Calculated properties

We ran DFT-LDA on SiGe2N4 (P21/m) ((010) plane strained biaxially by +3%) and found that its me* is 0.34 mₑ.
We ran DFT (PBEsol) on Zn2Ga2O5 (P63/mmc) and found that its me* is 0.19 mₑ.
We ran DFT-LDA on ordered Ga0.5Al0.5Sb (Cm) and found that its me* is 0.08 mₑ.
We ran DFT (PBEsol) on TaBiSr2O6 (Pmm2) (external pressure of 8 GPa) (remark: doubtful) and found that its me* is 1.34 mₑ.
We ran revPBE on orthorhombic tridymite (silica) (C2221) (+4.5% axial strain along [010] at fixed cross-section) and found that its me* is 0.56 mₑ. In the lab, SiO2 (amorphous) shows an electron mass of 0.5 m_e (film, tunnelling effective mass, thermally grown thin oxide, Fowler-Nordheim tunnelling).
We ran optB88-vdW on HfZrTi2S8 (P3m1) (remark: doubtful: the gap is so narrow that the bands may be inverted) and found that its me* is 0.84 mₑ.
When InGaCdO4 (R3m) (+6.75% shear strain between [1-100] and [11-20]) is calculated with PBE+D3(BJ) (remark: doubtful: differences from other cells or methods may come from unequal k-meshes, smearings or other settings), the me* is 0.14 mₑ.
We ran DFT (PBEsol) on Nb2SnO6 (P-3m1) (at 6 GPa) (remark: doubtful) and found that its me* is 1.50 mₑ.
When Ge2In2O5 (P-3m1) is calculated with rVV10, the me* is 0.16 mₑ.
When SnTiPbSrO6 (Pmmm) is calculated with PW91, the me* is 0.39 mₑ.
When calcio-olivine (dicalcium silicate) ((001) biaxial strain, ε∥ = -4.5%, ε⊥ = 0) is calculated with r2SCAN meta-GGA, the me* is 0.62 mₑ.
We ran PBE+D3(BJ) on AsPS3 (C2/m) and found that its me* is 0.19 mₑ.
We ran DFT (PBE) on cristobalite-like boron phosphate ([100] axis strained uniaxially by +1%) and found that its me* is 0.58 mₑ.
We ran GLLB-SC on wurtzite GaN (P63mc) (+3% biaxial strain in the (0001) plane) and found that its me* is 0.16 mₑ. When unstrained GaN (P63mc) is measured, the electron mass is 0.2 m_e.
When CsRbSnBr3I3 (C2) is calculated with DFT (PBEsol), the me* is 0.36 mₑ.
We ran rev-vdW-DF2 on ordered KTa0.5Nb0.5O3 (P4/mmm) (external pressure of 8 GPa) (remark: doubtful) and found that its me* is 0.39 mₑ.